At the TASK level, monoclinic ordered Cu<sub>2</sub>HfSe<sub>2.5</sub>S<sub>0.5</sub> [Pm, No. 6] shows a computed bandgap of 0.84 eV.
According to HISS, rhombohedral NbSnPtTe<sub>6</sub> [R3, No. 146] (under biaxial strain of +1% in the (0001) plane) has a computed bandgap of 0.00 eV.
At the PBEsol level, tetragonal ordered Hg<sub>0.8</sub>Zn<sub>0.2</sub>Se<sub>0.2</sub>Te<sub>0.8</sub> [I-4m2, No. 119] (under biaxial strain of +1% in the (001) plane) shows a computed bandgap of 0.00 eV.
As measured, unstrained Mn2B (phase not stated) has a band gap of 0 eV (a metal, no gap). According to r2SCAN, orthorhombic dimanganese boride (Mn<sub>2</sub>B) [Fddd, No. 70] (shear strain of +3.6% between the [001] and [100] directions) has a computed bandgap of 0.00 eV.